{"formula": "Cd4SnSe5", "sg": "C2/m", "case": "point defect Bi_Cd (site 1 of 2), sublattice concentration 1/12", "xc": "OFR2", "density of states within about 0.4 eV of the Fermi level [states/eV per atom]": 0.096}
{"formula": "Ta3NbV2C3", "sg": "Cm", "case": "neutral point defect Vac_C (next to 2 Nb, 3 Ta and 1 V), 27-atom supercell", "xc": "HISS", "density of states within about 0.4 eV of the Fermi level [states/eV per atom]": 0.298}
{"formula": "V3W5", "sg": "Im-3m", "case": "point defect Nb_V, sublattice concentration 1/12", "xc": "r2SCAN", "density of states within about 0.4 eV of the Fermi level [states/eV per atom]": 0.620}
{"formula": "Cu3SbS4", "sg": "Pmn2_1", "case": "point defect Cr_Sb, sublattice concentration 1/4", "xc": "PBEsol", "density of states within about 0.4 eV of the Fermi level [states/eV per atom]": 0.314, "spin polarisation near the Fermi level [%]": 21.05, "net spin moment of the cell [μB]": 1.014, "largest spin moment on one atom [μB]": 1.413}
{"formula": "WMoRu5Co", "sg": "Amm2", "xc": "HSE06", "density of states within about 0.4 eV of the Fermi level [states/eV per atom]": 0.585}
{"formula": "NiSi2", "sg": "Fm-3m", "case": "Mg substituting for Ni, 1 in 16", "xc": "r2SCAN+rVV10", "remark": "doubtful", "density of states within about 0.4 eV of the Fermi level [states/eV per atom]": 0.292}
{"formula": "Pt2PdNi6", "sg": "P4_2/mnm", "xc": "r2SCAN", "density of states within about 0.4 eV of the Fermi level [states/eV per atom]": 1.043, "spin polarisation near the Fermi level [%]": -69.63, "shear modulus (Hill average) [GPa]": 86.49, "Young's modulus (Hill average) [GPa]": 228.0, "elastic constant C11 [GPa]": 353.3, "elastic constant C12 [GPa]": 108.7}
{"formula": "La2ScAg", "sg": "P4mm", "case": "neutral point defect Sc_Ag, 32-atom supercell", "xc": "LDA", "density of states within about 0.4 eV of the Fermi level [states/eV per atom]": 1.438}
{"formula": "Ti7VC4", "sg": "R3m", "xc": "HLE17", "density of states within about 0.4 eV of the Fermi level [states/eV per atom]": 0.783}
{"formula": "NiCu6Zn", "sg": "P4/mmm", "case": "neutral point defect C_i, 32-atom supercell", "xc": "AM05", "density of states within about 0.4 eV of the Fermi level [states/eV per atom]": 0.343}
{"formula": "W4CoCuAl10", "sg": "P4/mmm", "case": "Re substituting for W (next to 8 Al and 4 Cu), 12.5% Re", "xc": "PBEsol", "density of states within about 0.4 eV of the Fermi level [states/eV per atom]": 0.378, "spin polarisation near the Fermi level [%]": -31.78, "net spin moment of the cell [μB]": 2.576, "largest spin moment on one atom [μB]": 1.140}
{"formula": "Ru6Al5P", "sg": "Immm", "xc": "optB88-vdW", "density of states within about 0.4 eV of the Fermi level [states/eV per atom]": 0.571}